Within SevenNet-l3i5 (machine-learned potential), monoclinic ZrO$_{2}$ (+2.4% uniaxial strain along [100], other dimensions held) is found to have an energy difference ΔE with respect to the unstrained lattice of 6.408 meV/atom and a uniaxial stress (+ tensile, − compressive) of 7.013 GPa.
Within WC, Pb2 S1 Te1 (space group R-3m) (+2% uniaxial strain along [11-20]) (remark: doubtful: it includes the strain energy of another functional's geometry) is found to have an energy difference ΔE with respect to the unstrained lattice of 1.475 meV/atom.
N4 Ti3 Zr1 (space group R-3m) (+1.5% biaxial strain in the (0001) plane) was studied in PET-OMat-S (machine-learned potential), where its energy difference ΔE with respect to the unstrained lattice equals 6.038 meV/atom and its mean in-plane stress σ$_{∥}$ (positive = tensile) equals 6.284 GPa.
Ge1 O7 Sc2 Si1 (space group Cm) (+1.6% biaxial strain in the (001) plane, other dimensions held) was studied in PET-OMat-S (machine-learned potential), where its energy difference ΔE with respect to the unstrained lattice equals 5.953 meV/atom and its mean in-plane stress σ$_{∥}$ (positive = tensile) equals 4.706 GPa.
W3MoS2Se6 (space group Pm) (+3% uniaxial strain along [010], other dimensions held) was studied in PET-MAD-S 1.6+D3(BJ) (machine-learned potential), where its energy difference ΔE with respect to the unstrained lattice equals 11.17 meV/atom and its uniaxial stress (+ tensile, − compressive) equals 5.683 GPa.
Pb1 Sn4 Te5 (space group I4/mmm) (+1% uniaxial strain along [100]) was studied in PBEsol, where its energy difference ΔE with respect to the unstrained lattice equals 0.512 meV/atom and its uniaxial stress (+ tensile, − compressive) equals 0.529 GPa.
N7 Sc5 Y2 (space group R-3m) (-2.25% biaxial strain in the (0001) plane, other dimensions held) was studied in r2SCAN, where its energy difference ΔE with respect to the unstrained lattice equals 21.04 meV/atom and its mean in-plane stress σ$_{∥}$ (positive = tensile) equals -12.26 GPa.
Hg2 S1 Se1 (space group P-4m2) (+1% biaxial strain in the (001) plane) was studied in PBEsol (remark: doubtful: it includes the strain energy of another functional's geometry), where its energy difference ΔE with respect to the unstrained lattice equals 3.509 meV/atom.
P4 S3 Se3 (space group Cm) (-2.4% biaxial strain in the (001) plane) was studied in PBE+D3(BJ), where its energy difference ΔE with respect to the unstrained lattice equals 7.712 meV/atom and its mean in-plane stress σ$_{∥}$ (positive = tensile) equals -2.494 GPa.
brownmillerite Ba$_{2}$In$_{2}$O$_{5}$ (+1% uniaxial strain along [100]) was studied in PBEsol, where its energy difference ΔE with respect to the unstrained lattice equals 0.418 meV/atom and its uniaxial stress (+ tensile, − compressive) equals 0.876 GPa.
Within SevenNet-0 (machine-learned potential), a 2D form of Cu2 Sb2 Se5 (-2% biaxial strain in its plane) is found to have an energy difference ΔE with respect to the unstrained lattice of 4.291 meV/atom and a mean normal membrane stress (tension positive) of -2.410 N/m.
Al1 As4 Ga3 (space group R3m) (+4.5% uniaxial strain along [1-100], other dimensions held) was studied in GFN1-xTB (tight binding), where its energy difference ΔE with respect to the unstrained lattice equals 13.87 meV/atom and its uniaxial stress (+ tensile, − compressive) equals 4.051 GPa.
Within PBE, α-Zn$_{3}$P$_{2}$ (+1.6% biaxial strain in the (001) plane, other dimensions held) is found to have an energy difference ΔE with respect to the unstrained lattice of 4.044 meV/atom and a mean in-plane stress σ$_{∥}$ (positive = tensile) of 2.248 GPa.
Within MACE-MPA-0 (machine-learned potential), Cs2 Na2 O5 Sb2 (space group Cm) (+2% biaxial strain in the (010) plane, other dimensions held) is found to have an energy difference ΔE with respect to the unstrained lattice of 2.153 meV/atom and a mean in-plane stress σ$_{∥}$ (positive = tensile) of 0.647 GPa.
Co1 Fe1 Ni1 Pt1 (space group Pmmm) (+1.5% biaxial strain in the (001) plane) was studied in SevenNet-l3i5 (machine-learned potential), where its energy difference ΔE with respect to the unstrained lattice equals 4.789 meV/atom and its mean in-plane stress σ$_{∥}$ (positive = tensile) equals 3.985 GPa.
Within PBE+D3(BJ), Cd1 Cl2 (space group R-3m) (+2% uniaxial strain along [11-20]) is found to have an energy difference ΔE with respect to the unstrained lattice of 1.101 meV/atom and a uniaxial stress (+ tensile, − compressive) of 0.805 GPa.
tetragonal WSi$_{2}$ (-3% uniaxial strain along [100], other dimensions held) was studied in MACE-MPA-0 (machine-learned potential), where its energy difference ΔE with respect to the unstrained lattice equals 20.75 meV/atom and its uniaxial stress (+ tensile, − compressive) equals -16.46 GPa.
Within MACE-MPA-0+D3(BJ) (machine-learned potential), YSc4In2N7 (space group Cm) (+3.6% uniaxial strain along [010]) is found to have an energy difference ΔE with respect to the unstrained lattice of 15.31 meV/atom and a uniaxial stress (+ tensile, − compressive) of 10.98 GPa.
Au5 Rb1 (space group P6/mmm) (+3.6% shear strain between [1-100] and [11-20]) was studied in PET-OMAD-S (machine-learned potential), where its energy difference ΔE with respect to the unstrained lattice equals 2.536 meV/atom and its stress in shear equals 1.058 GPa.
Ba5P4 (space group Pnma) (+1.6% uniaxial strain along [001], other dimensions held) was studied in CHGNet 0.3.0+D3(BJ) (machine-learned potential) (remark: doubtful), where its energy difference ΔE with respect to the unstrained lattice equals 0.898 meV/atom and its uniaxial stress (+ tensile, − compressive) equals 0.547 GPa.
Ge3 Sn1 (space group P-4m2) (-1% biaxial strain in the (100) plane) was studied in MACE-MPA-0 (machine-learned potential), where its energy difference ΔE with respect to the unstrained lattice equals 1.689 meV/atom and its mean in-plane stress σ$_{∥}$ (positive = tensile) equals -1.052 GPa.
CdZn3O4 (space group Amm2) (-0.5% biaxial strain in the (001) plane) was studied in PBE, where its energy difference ΔE with respect to the unstrained lattice equals 0.194 meV/atom and its mean in-plane stress σ$_{∥}$ (positive = tensile) equals -0.413 GPa.
As1 S1 Se2 Tl3 (space group Cm) (+0.75% biaxial strain in the (001) plane) was studied in PET-OMat-S (machine-learned potential), where its energy difference ΔE with respect to the unstrained lattice equals 0.113 meV/atom and its mean in-plane stress σ$_{∥}$ (positive = tensile) equals 0.079 GPa.
Within PBE, Al1 In1 N2 (space group P3m1) (-2% biaxial strain in the (0001) plane) is found to have an energy difference ΔE with respect to the unstrained lattice of 10.14 meV/atom and a mean in-plane stress σ$_{∥}$ (positive = tensile) of -6.229 GPa.